orthorhombic barium metatitanate, gold substitutional on titanium (Au_Ti), sublattice concentration 1/6 / LMBJ / computed energy gap between occupied and unoccupied states: 0.761 eV
ordered Cd0.8Hg0.2O in No. 12 / PBEsol / bulk modulus K: 143 GPa
Ti4CuNiAl6 in P-3m1 / HSE06 (remark: doubtful) / V/N: 15.0 A^3/atom
ordered InAs0.75Sb0.25 in No. 121, silicon substitutional on arsenic (Si_As) (site 2 of 2), sublattice concentration 1/12 / r2SCAN / substitution energy E_sub: 1.65 eV
Fe5O8 in No. 12, (110) facet, 14.3 Å thin film / r2SCAN+rVV10 (remark: doubtful: it includes the strain energy of another functional's geometry) / surface energy γ: 1.12 J/m²
AsP5 in Cm, sheet, 2 layers / r2SCAN+rVV10 / computed minimum direct energy gap: 0.800 eV
Sc2Ru3Co in R-3m, Fe substituting for Co, 1 in 4 / PBEsol / density of states N(E) averaged over approximately E_F ± 0.4 eV: 1.045 states/eV per atom / electron spin polarization in an energy window around E_F: -16.15 % / total spin moment per cell: 3.218 μ_B / maximum spin magnetic moment on a single atom: 1.951 μ_B
VTaSi in No. 62 / HSE06 (remark: doubtful: it includes the strain energy of another functional's geometry) / enthalpy of formation: -0.78 eV per atom
PbO in I4/m, neutral O vacancy, 24-atom cell / DD-r2SCANH (remark: doubtful) / computed largest gap near E_F: 1.381 eV; vs experimental value: undoped PbO (phase not stated): band gap 1.9 eV (298 K)
NiFeSr2O6 in No. 225, neutral oxygen vacancy defect (Vac_O), relative to the pure elements, supercell of 40 atoms / r2SCAN (remark: doubtful) / formation energy: 0.30 eV
L12 Pd3Sn in Pm-3m, Ca substituting for Pd, 1 in 24 / r2SCAN / unit-cell parameter a: 4.032 Å / mean distance between the dopant and its 12 nearest neighbours: 2.914 Å / change in average atomic volume: 2.213 %
AlB2-type manganese diboride, magnesium substitutional on manganese (Mg_Mn), sublattice concentration 1/8 / r2SCAN (remark: doubtful) / substitution energy E_sub: 0.99 eV